{"compound": "Si(100)-(2×1), with one OH and one H on each dimer, and every OH on the same side of the row", "system": "reaction Ru(dmbd)(CO)3 → Ru(dmbd)(CO)2* + CO (Ru(dmbd)(CO)3 = tricarbonyl(2,3-dimethylbutadiene)ruthenium), 1.18 nm² cell", "method": "r²SCAN+rVV10", "dTS(Ru–O) of the bond formed in the reaction [Å]": 2.59, "dTS(Ru–C) of the bond cleaved in the reaction [Å]": 2.56, "lower bound on the imaginary frequency of the transition state [cm-1]": 101, "zero-point energy correction to the transition-state energy relative to the separated reactants [eV]": -0.03}
{"compound": "amorphous Si3N4 film surface with NH2 and NH site densities of 4.3 and 4.3 nm⁻², respectively", "system": "HfCl4 adsorbed on a full inhibitor layer of octylphosphonic acid (bound by OctPO3H2 + NH2* → PC8H18O3* + NH3; 4.3 per nm²), less one molecule per cell,, 1.16 nm² cell", "method": "r²SCAN+rVV10", "remark": "one patch of a glass that a learned potential made; the reference layer relaxed to a lower form; the slab has a lower form", "nearest-neighbor distance from the molecule's Hf to inhibitor H [Å]": 2.74, "z-position of the precursor Hf relative to the top heavy atom of the undisturbed layer [Å]": 2.0, "net Bader charge of the adsorbed molecule [e]": 0.00}
{"compound": "hydroxylated monoclinic HfO2(-111), with 2.3 terminal OH and 2.3 bridging OH per nm²", "system": "reaction Ru(tmm)(CO)3 → RuC7H6O3* (in which the surface's O-H bond parts; Ru(tmm)(CO)3 = tricarbonyl(trimethylenemethane)ruthenium) at a full inhibitor layer of (dimethylamino)trimethylsilane (bound by SiMe3(NMe2) + H* → SiC3H9* + C2H7N; 3.1 per nm²), 1.31 nm² cell", "method": "HSE06-D3(BJ)//r²SCAN+rVV10", "remark": "not checked against measurements; other bonds change too", "energy change of reaction from isolated reactants to adsorbed products [eV]": 2.68}
{"compound": "(2×1)-reconstructed Si0.5Ge0.5(100) with each dimer atom capped by one H", "system": "reaction Si3H8 → SiH(SiH3)2* + H* (opening one of the surface's Si-Ge bonds), 1.22 nm² cell, gas at 10 Pa", "method": "transition-state theory on optB88-vdW//r²SCAN+rVV10", "remark": "r2SCAN+rVV10 missed its lab check on sticking probabilities; one random arrangement of the alloy; with estimated vibrations", "log10 of the net rate per site in s⁻¹ at 150 °C, ignoring competing reactions": -15.7, "log10 of the net rate per site in s⁻¹ at 250 °C, ignoring competing reactions": -12.6, "log10 of the net rate per site in s⁻¹ at 350 °C, ignoring competing reactions": -10.5, "log10 of the net rate per site in s⁻¹ at 450 °C, ignoring competing reactions": -9.2}
{"compound": "Mo (110), bare", "system": "reaction C4H10O3P* + H2 → BuPO3H2 + H* at a full inhibitor layer of butylphosphonic acid (bound by BuPO3H2 → PC4H10O3* + ½ H2; 5.9 per nm²), 1.54 nm² cell", "method": "r²SCAN+rVV10", "remark": "this method missed its lab check on layers' densities and losses; other bonds change too", "energy change of reaction from isolated reactants to adsorbed products [eV]": 1.04, "overall reaction energy, separated reactants to separated products [eV]": 1.15, "E_des of the gaseous product [eV]": 0.11}
{"compound": "bare cubic-phase TaN(100) with a distortion", "system": "MoCl5 adsorbed, 1.54 nm² cell", "method": "optB88-vdW//r²SCAN+rVV10", "remark": "not checked against measurements; a structure isn't fully relaxed; includes a rearrangement of the surface; its electronic state is in doubt; the ideal slab's distortion is peculiar to this cell", "adsorption energy for molecular (undissociated) adsorption, negative if favorable [eV]": -7.48}
{"compound": "disordered RuO2 layer on Ru(0001), with 3.8 OH per nm² (a model of ruthenium's native oxide)", "system": "bis(cyclopentadienyl)cobalt adsorbed, 1.57 nm² cell", "method": "r²SCAN+rVV10", "remark": "crowded by its periodic images; one patch of a glass that a learned potential made; the adsorbed molecule is an ion", "closest approach of the molecule's H to any surface O atom [Å]": 2.17, "net Bader charge of the adsorbed molecule [e]": 0.92}
{"compound": "bare TiN(100)", "system": "Mo(CO)6 adsorbed on a full inhibitor layer of isopropanol (bound by iPrOH → C3H7O* + ½ H2; 5.0 per nm²), less one molecule per cell,, 1.78 nm² cell", "method": "r²SCAN+rVV10", "closest approach of the molecule's O to any surface Ti atom [Å]": 2.21, "z-position of the precursor Mo relative to the top heavy atom of the undisturbed layer [Å]": 0.5, "net Bader charge of the adsorbed molecule [e]": -0.49}
{"compound": "Si0.5Ge0.5(100)-(2×1), with one H on each dimer atom versus methylated amorphous SiO2 (a model of SiOCH), with 2.8 Si-CH3 and 1.4 OH per nm²", "system": "initial uptake of tricarbonyl(2,3-dimethylbutadiene)ruthenium with no inhibitor, precursor at 10 Pa", "method": "transition-state theory on HSE06-D3(BJ)//r²SCAN+rVV10 (no better than guessing on published processes)", "remark": "r2SCAN+rVV10 missed its lab check on sticking probabilities; first steps on ideal surfaces, not a film's selectivity; one patch of a glass that a learned potential made; the limits are for a further step that takes 1 s or no time; the slab may have a lower form; this approach missed its lab check on selectivity; uptake on H-terminated SiGe may be too low; uptake on SiOCH may be too low", "lower bound of the base-10 logarithm of the relative uptake rate on hydrogen-terminated SiGe versus SiOCH at 250 °C": -1.1, "lower bound of the base-10 logarithm of the relative uptake rate on hydrogen-terminated SiGe versus SiOCH at 350 °C": -1.6, "log10 relative uptake rate on H-terminated SiGe vs. SiOCH at 250 °C (upper limit)": 1.1, "log10 relative uptake rate on H-terminated SiGe vs. SiOCH at 350 °C (upper limit)": 1.3}
{"compound": "(0001)-oriented hexagonal La2O3 with a hydroxyl-terminated surface carrying 10.0 OH sites per nm²", "system": "reaction MoO2Cl2 → MoO2Cl* + Cl* at a full inhibitor layer of aniline (bound by aniline + OH* → C6H6N* + H2O; 3.3 per nm²), less one molecule per cell,, 1.20 nm² cell", "method": "rev-vdW-DF2//r²SCAN+rVV10", "remark": "not checked against measurements; from a constrained structure, not a true saddle; the slab has a lower form; the surface has many forms, and lower ones may exist", "transition-state energy relative to the separated reactants [eV]": -1.07, "barrier height measured from the adsorbed state [eV]": 0.29, "increase in TS energy caused by the inhibitor, relative to the uninhibited surface, each at its best site [eV]": 1.59}
{"compound": "a-WO3 surface (4.1 OH nm⁻²) representing the native oxide of tungsten", "system": "reaction O-H* + MoO2Cl2 → O-MoO2Cl* + HCl at a full inhibitor layer of 3-hexyne (bound by hexyne + H* → C6H11*; 2.7 per nm²), 1.46 nm² cell, gas at 10 Pa", "method": "transition-state theory on r²SCAN+rVV10", "remark": "not checked against measurements; from a constrained structure, not a true saddle; one patch of a glass that a learned potential made; with estimated vibrations", "log10 of the net rate per site in s⁻¹ at 250 °C, ignoring competing reactions": -10.6, "log10 of the net rate per site in s⁻¹ at 400 °C, ignoring competing reactions": -8.4, "log10 of the net rate per site in s⁻¹ at 550 °C, ignoring competing reactions": -7.0}
{"compound": "W (110), bare", "system": "reaction HfCp(NMe2)3 → C11H22HfN3* + H* (by C-H scission; HfCp(NMe2)3 = (cyclopentadienyl)tris(dimethylamido)hafnium) at a full inhibitor layer of aniline (bound by aniline → C6H6N* + ½ H2; 2.7 per nm²), less one molecule per cell,, 1.48 nm² cell, gas at 10 Pa", "method": "transition-state theory on optB88-vdW//r²SCAN+rVV10", "remark": "not checked against measurements; an unconfirmed saddle; assumes that the H is carried off; its electronic state is in doubt; with estimated vibrations", "log10 of the net rate per site in s⁻¹ at 150 °C, ignoring competing reactions": 3.2, "log10 of the net rate per site in s⁻¹ at 250 °C, ignoring competing reactions": 1.3, "log10 of the net rate per site in s⁻¹ at 350 °C, ignoring competing reactions": -0.1}
{"compound": "OH-terminated amorphous SiO2 (4.1 OH nm⁻²)", "system": "tetrakis(dimethylamido)hafnium adsorbed on a full inhibitor layer of (dimethylamino)dimethyl(octyl)silane (bound by SiMe2(nOct)(NMe2) + H* → SiC10H23* + C2H7N; 2.8 per nm²), less one molecule per cell,, 1.45 nm² cell, gas at 10 Pa", "method": "transition-state theory on optB88-vdW//r²SCAN+rVV10", "remark": "not checked against measurements; a better pose may have been missed; one patch of a glass that a learned potential made; the reference layer relaxed to a lower form; the slab has a lower form; with estimated vibrations", "log10 of the equilibrium fractional coverage by the intact molecule at 250 °C, ignoring reactions": -4.9}
{"compound": "Pt (111), bare", "system": "reaction Hf(NMe2)4 → C8H23HfN4* + H* (by C-H scission; Hf(NMe2)4 = tetrakis(dimethylamido)hafnium) at a full inhibitor layer of acetic acid (bound by AcOH → C2H3O2* + ½ H2; 7.2 per nm²), less one molecule per cell,, 1.67 nm² cell", "method": "optB88-vdW//r²SCAN+rVV10", "remark": "not checked against measurements; from a constrained structure, not a true saddle", "transition-state energy relative to the separated reactants [eV]": 0.07, "barrier height measured from the adsorbed state [eV]": 1.61, "increase in TS energy caused by the inhibitor, relative to the uninhibited surface, each at its best site [eV]": 2.98}
{"compound": "pristine NiSi(010) in the Pnma setting, where b is the smallest lattice parameter", "system": "reaction MoO2Cl2 → MoOCl2* + O*, 1.13 nm² cell", "method": "rev-vdW-DF2//r²SCAN+rVV10", "remark": "not checked against measurements; other bonds change too; the slab has a lower form", "energy change of reaction from isolated reactants to adsorbed products [eV]": -2.05}
{"compound": "Ru (0001), bare", "system": "reaction [C5HF6O2]* + RuO4 → [C5HF6O2]O2RuO2* at a full inhibitor layer of hexafluoroacetylacetone (enol) (bound by Hhfac → C5HO2F6* + ½ H2; 2.5 per nm²), 1.57 nm² cell, gas at 10 Pa", "method": "transition-state theory on rev-vdW-DF2//r²SCAN+rVV10", "remark": "not checked against measurements; with estimated vibrations", "log10 of the forward rate constant from the adsorbed state (s⁻¹) at 250 °C": 1.5}
{"compound": "Cu (110), bare", "system": "bis(ethylcyclopentadienyl)ruthenium adsorbed on a full inhibitor layer of (dimethylamino)trimethylsilane (bound by SiMe3(NMe2) → SiC5H14N* + ½ H2; 1.9 per nm²), 1.08 nm² cell", "method": "transition-state theory on r²SCAN+rVV10", "remark": "not checked against measurements; with estimated vibrations", "Arrhenius E_des for intact molecular desorption at 250 °C [eV]": 0.73, "log10 of the desorption prefactor of the molecularly adsorbed species in s⁻¹ at 250 °C": 18.2, "log10[k_des,mol (s⁻¹)] at 150 °C": 9.6, "log10[k_des,mol (s⁻¹)] at 250 °C": 11.2, "log10[k_des,mol (s⁻¹)] at 350 °C": 12.4}
{"compound": "Co (0001), bare", "system": "reaction [C4H9O3P]H* + Ru(EtCp)2 → [C4H9O3P]Ru(EtCp)* + EtCpH (Ru(EtCp)2 = bis(ethylcyclopentadienyl)ruthenium) at a full inhibitor layer of butylphosphonic acid (bound by BuPO3H2 → PC4H10O3* + ½ H2; 5.4 per nm²), 1.47 nm² cell", "method": "r²SCAN+rVV10", "remark": "not checked against measurements; from a constrained structure, not a true saddle", "transition-state energy relative to the separated reactants [eV]": 7.19, "barrier height measured from the adsorbed state [eV]": 7.68}
{"compound": "OH-terminated amorphous Al2O3 (7.2 OH nm⁻²)", "system": "reaction O-H* + Si3H8 → O-SiH(SiH3)2* + H2, 1.11 nm² cell, gas at 10 Pa", "method": "transition-state theory on r²SCAN+rVV10", "remark": "this method missed its lab check on sticking probabilities; a higher saddle may lie on the way; an unconfirmed saddle; an upper limit; from a constrained structure, not a true saddle; includes a surface proton's move; one patch of a glass that a learned potential made; other bonds change too; the slab has a lower form", "log10 of the net rate per site in s⁻¹ at 150 °C, ignoring competing reactions": -5.2, "log10 of the net rate per site in s⁻¹ at 250 °C, ignoring competing reactions": -4.6, "log10 of the net rate per site in s⁻¹ at 350 °C, ignoring competing reactions": -4.1, "log10 of the net rate per site in s⁻¹ at 450 °C, ignoring competing reactions": -3.7}
{"compound": "bare Cu(111) versus methylated amorphous SiO2 (a model of SiOCH), with 2.8 Si-CH3 and 1.4 OH per nm²", "system": "initial uptake of (cyclopentadienyl)trimethoxohafnium with no inhibitor, precursor at 10 Pa", "method": "transition-state theory on optB88-vdW//r²SCAN+rVV10 (no better than guessing on published processes)", "remark": "r2SCAN+rVV10 missed its lab check on sticking probabilities; first steps on ideal surfaces, not a film's selectivity; one patch of a glass that a learned potential made; the limits are for a further step that takes 1 s or no time; the slab may have a lower form; this approach missed its lab check on selectivity", "lower limit of the common logarithm of the Cu(111)-to-SiOCH uptake-rate ratio at 150 °C": -5.4, "lower limit of the common logarithm of the Cu(111)-to-SiOCH uptake-rate ratio at 350 °C": -6.8}
{"compound": "4H-SiC(0001) with 1 ML of H (one atop each surface Si)", "system": "reaction Si-H* + Hf(MeCp)2Me(OMe) → Si-OMe* + HfH(MeCp)2Me (Hf(MeCp)2Me(OMe) = methoxo(methyl)bis(methylcyclopentadienyl)hafnium), 0.98 nm² cell", "method": "r²SCAN+rVV10", "remark": "this method missed its lab check on barriers; a lower path may exist; on the hexagonally stacked one of this polytype's two terraces", "barrier height measured from the adsorbed state [eV]": 2.58, "transition-state energy relative to the separated reactants [eV]": 1.98}
{"compound": "amorphous MoO3 with 4.1 OH per nm² (a model of molybdenum's native oxide), carrying the product of O-H* + Ru(tmm)(CO)3 → O-Ru(CO)3(tmm·H)*", "system": "H2 adsorbed, 1.46 nm² cell, gas at 10 Pa", "method": "transition-state theory on rev-vdW-DF2//r²SCAN+rVV10", "remark": "not checked against measurements; one patch of a glass that a learned potential made", "log10 of the equilibrium fractional coverage by the intact molecule at 250 °C, ignoring reactions": -6.0}
{"compound": "GaN(0001) with 3/4 ML OH and 1/4 ML H2O on the top-layer Ga atoms", "system": "reaction O-H* + MoO2Cl2 → O-MoOCl2(OH)*, 1.05 nm² cell, gas at 10 Pa", "method": "transition-state theory on HSE06-D3(BJ)//r²SCAN+rVV10", "remark": "r2SCAN+rVV10 missed its lab check on sticking probabilities; includes a rearrangement of the surface; other bonds change too; the polar slab has an unscreened field; the slab has a lower form; with estimated vibrations", "log10 of the forward rate constant from the adsorbed state (s⁻¹) at 250 °C": 5.3}